Computed values

With PET-OMat-S (machine-learned potential), we obtain for HfWC2 (No. 156) an E_f of 0.0 eV atom⁻¹.

Calculations on AgO2 (Cmcm) with PBE+D3(BJ) yield an E_f of 0.4 eV atom⁻¹.

With MACE-MPA-0 (machine-learned potential), we obtain for Na6MgO4 (No. 186) an E_f of -1.6 eV atom⁻¹.

With r2SCAN meta-GGA, we obtain for Pb2HfZrO6 (No. 123) (remark: doubtful: it includes the strain energy of another functional's geometry) an E_f of -2.8 eV atom⁻¹.

With GGA-PBE, we obtain for IrNiCu2 (No. 99) an E_f of 0.1 eV atom⁻¹.

With PBE+U, we obtain for NaFeAsO4 (No. 148) an E_f of -1.7 eV atom⁻¹.

With GGA-PBEsol, we obtain for niobium arsenide (NbAs) (No. 187) an E_f of -0.7 eV atom⁻¹.

With GGA-PBEsol, we obtain for TaNb2HfC3 (No. 160) (remark: doubtful: it includes the strain energy of another functional's geometry) an E_f of -0.7 eV atom⁻¹.

With r²SCAN+rVV10, we obtain for ZnCdIn4Se8 (No. 5) (remark: doubtful: it includes the strain energy of another functional's geometry) an E_f of -0.7 eV atom⁻¹.

With PBE+D3(BJ), we obtain for ReSeTe (No. 160) an E_f of 0.1 eV atom⁻¹.

Calculations on PbGe2SiTe5 (No. 8) with DFT-LDA (remark: doubtful: it includes the strain energy of another functional's geometry) yield an E_f of 0.1 eV atom⁻¹.

Calculations on Ti3MoSi8 (No. 38) with r2SCAN meta-GGA yield an E_f of -0.4 eV atom⁻¹.

Calculations on pyrochlore cadmium osmate with r2SCAN meta-GGA (remark: doubtful: it includes the strain energy of another functional's geometry) yield an E_f of -1.2 eV atom⁻¹.

Calculations on Hf2Zr2NbN5 (No. 166) with PET-OMat-S (machine-learned potential) yield an E_f of -1.7 eV atom⁻¹.

Calculations on Mg3NF3 (No. 221) with DFT-LDA yield an E_f of -2.7 eV atom⁻¹.

With GGA-PBE, we obtain for Pb2SSe (R-3m) an E_f of -0.6 eV atom⁻¹.